{"formula": "(1 0 0) SmRh2B2C surface", "sg": "I4/mmm, no. 139", "case": "3.8 Å film", "xc": "PBEsol+U", "calculated band gap [eV]": 0.00}
{"formula": "SbP5", "sg": "P21/m", "case": "(001) surface, 5.4 Å film", "xc": "DFT (PBEsol)", "E_vac − E_CBM [eV]": 4.63}
{"formula": "Zr3SiN", "sg": "Cmcm", "case": "(100) surface, 5.1 Å film", "xc": "DFT (PBEsol)", "electronic density of states near the Fermi level (within about 0.2 eV) [states/eV per atom]": 0.779}
{"formula": "MgGa2SiN4", "sg": "I-42m", "xc": "RS-DDH", "calculated largest energy gap near the Fermi level [eV]": 4.598, "calculated energy gap between occupied and unoccupied states [eV]": 4.598}
{"formula": "Pd4Au3Al", "sg": "I4/mmm, no. 139", "case": "neutral Au vacancy defect (Vac_Au) (next to 4 Au and 8 Pd), 32-atom cell", "xc": "DFT (r2SCAN)", "average outward breathing displacement of the defect's nearest neighbours [Å]": -0.035, "largest displacement of a host atom [Å]": 0.052}
{"formula": "(0 1 0) Al3BP3As surface", "sg": "Pmm2, no. 25", "case": "9.3 Å film", "xc": "hybrid DFT (HSE06)", "surface formation energy [J m-2]": 0.89}
{"formula": "Cd3ZnS3Se", "sg": "Cm", "case": "Cu substituting for Zn, 1 in 4", "xc": "DFT (r2SCAN)", "remark": "doubtful: the moment doesn't fit the electron count, so bands are partly filled on this k-mesh", "total spin moment per cell [Bohr magnetons]": 0.789, "highest spin moment of any atom [Bohr magnetons]": 0.304}
{"formula": "Ag2FeGeSe4", "sg": "Pmn21, no. 31", "xc": "PBE0", "calculated largest energy gap near the Fermi level [eV]": 1.816, "calculated energy gap between occupied and unoccupied states [eV]": 1.816, "highest spin moment of any atom [Bohr magnetons]": 3.431}
{"formula": "Sc3RuAl2", "sg": "P4/mmm", "xc": "WC", "electronic density of states near the Fermi level (within about 0.4 eV) [states/eV per atom]": 0.407}
{"formula": "ordered Hg0.125Zn0.875S0.875Te0.125", "sg": "Pm, no. 6", "case": "In incorporated on the Zn sublattice (In_Zn) (site 7 of 7), 1 in 14", "xc": "SevenNet-l3i5 (machine-learned potential)", "substitutional energy [eV]": 0.64}
{"formula": "(10-10) Pb2CdSe3 surface", "sg": "P-3m1, no. 164", "case": "14.6 Å film", "xc": "DFT (r2SCAN)", "E_vac − E_CBM [eV]": 3.79}
{"formula": "BaCoF6", "sg": "R-3m, no. 166", "case": "neutral F vacancy defect (Vac_F), 32-atom cell", "xc": "DFT (r2SCAN)", "average outward breathing displacement of the defect's nearest neighbours [Å]": 0.236, "largest displacement of a host atom [Å]": 0.340}